2H-MoS2 (space group P63/mmc), Na on Mo's site
functional: HSE06 hybrid DFT
distance from the Na atom to its nearest neighbour, S (charge 0): 2.54 Å
displacement of the Na atom from the lattice site (charge 0): 0.03 Å
distance from the Na atom to its nearest neighbour, S (charge -1): 2.55 Å
displacement of the Na atom from the lattice site (charge -1): 0.01 Å
distance from the Na atom to its nearest neighbour, S (charge -2): 2.54 Å
displacement of the Na atom from the lattice site (charge -2): 0.03 Å